Simulation summary

According to HSE06 defect energies with mass action, MoS2 with 25% WS2, doped with 10^20.6 cm⁻³ Ta, grown at 1100 °C with anion share 0.6 and 10^−4 bar of hydrogen, annealed at 675 °C (remark: hydrogen from H2 or its compound with the anion, whichever gives it the lower chemical potential; an upper limit) has a base-10 logarithm of the compensating charge per cubic centimeter of 12.